* La2YNi9 in R-3m, No. 166: r²SCAN density of states within about 0.4 eV of the Fermi level 0.928 states/eV per atom
* L12 PtNi3 in Pm-3m, spins ferromagnetic: PBEsol density of states within about 0.4 eV of the Fermi level 1.472 states/eV per atom, spin polarisation near the Fermi level -54.52 %, largest spin moment on one atom 0.747 μB
* MnTiSb2 in P-3m1, No. 164, magnetic moments in a 120° spiral: LDA density of states within about 0.4 eV of the Fermi level 0.995 states/eV per atom, largest spin moment on one atom 2.714 μB, energy relative to the parallel start 88.46 meV per Mn atom
* Ni8B3C in P422, No. 89, (110) plane strained biaxially by +2.4%: r²SCAN density of states within about 0.4 eV of the Fermi level 0.599 states/eV per atom, energy relative to the unstrained cell 12.71 meV/atom, mean in-plane stress, positive in tension 9.641 GPa
* NbCo6Al5 in Cmmm: PBEsol density of states within about 0.4 eV of the Fermi level 0.577 states/eV per atom, spin polarisation near the Fermi level 22.34 %, shear modulus (Hill average) 92.65 GPa, Young's modulus (Hill average) 239.8 GPa, largest spin moment on one atom 0.417 μB, Poisson's ratio (Hill average) 0.294
* ZrCoGe in Pnma, No. 62: PBEsol density of states within about 0.4 eV of the Fermi level 0.722 states/eV per atom
* Ge5Si10C in P3m1, No. 156, (0001) plane strained biaxially by +2%: GFN1-xTB (tight binding) density of states within about 0.4 eV of the Fermi level 0.170 states/eV per atom, energy relative to the unstrained cell 9.778 meV/atom, mean in-plane stress, positive in tension 3.453 GPa
* Ca2La2CuAgO8 in Amm2, on the lattice of Ba2La2CuAgO8: PBEsol density of states within about 0.4 eV of the Fermi level 0.263 states/eV per atom
* CoRu5Sn6 in C2/m, -2.4% biaxial strain in the (001) plane: PBEsol density of states within about 0.4 eV of the Fermi level 0.962 states/eV per atom, spin polarisation near the Fermi level -22.19 %, largest spin moment on one atom 1.167 μB, energy relative to the unstrained cell 11.53 meV/atom, mean in-plane stress, positive in tension -4.595 GPa
* Ga3Al3N4P2 in P3m1, -1.5% uniaxial strain along [11-20]: BEEF-vdW density of states within about 0.4 eV of the Fermi level 0.053 states/eV per atom
* PbRuO3 in Pnma, No. 62: HSE06 density of states within about 0.4 eV of the Fermi level 0.178 states/eV per atom, spin polarisation near the Fermi level -93.37 %, largest spin moment on one atom 1.225 μB
* Co2Ni2SnSi in Pmc21, No. 26: BEEF-vdW density of states within about 0.4 eV of the Fermi level 0.883 states/eV per atom, spin polarisation near the Fermi level -28.66 %, largest spin moment on one atom 0.511 μB
* NbSi5CGe5 in P3m1, No. 156: r²SCAN density of states within about 0.4 eV of the Fermi level 0.367 states/eV per atom
* MnIn12 in Im-3, No. 204: r²SCAN density of states within about 0.4 eV of the Fermi level 0.466 states/eV per atom, spin polarisation near the Fermi level -15.86 %, largest spin moment on one atom 4.075 μB
* Au3InSb2 in Cmcm, +2% uniaxial strain along [100], other dimensions held: BLYP density of states within about 0.4 eV of the Fermi level 0.383 states/eV per atom
* MnGa2Al6 in P-62m, No. 189, P-62m configuration, 0% heteroatomic pairs: r²SCAN density of states within about 0.4 eV of the Fermi level 0.340 states/eV per atom